Calculated properties

(101) face of alpha-cristobalite SiO2 carrying 4.9 hydroxyls per square nanometre as single silanols, C atom (bonded to 3 H and C; one of 4 alike) of intact adsorbed Hf(OEt)4, at a coverage of 0.61/nm² | r2SCAN ΔSCF on r2SCAN+rVV10 geometries (remark: not checked against measurements; at best metastable, as a reacted form is lower) | core-level C 1s binding-energy shift (relative to C bonded to 3 H and C in gaseous Hf(OEt)4) -0.32 eV | initial-state part of the C 1s shift (relative to C bonded to 3 H and C in gaseous Hf(OEt)4) 0.24 eV | final-state (screening) part of the C 1s shift (relative to C bonded to 3 H and C in gaseous Hf(OEt)4) -0.56 eV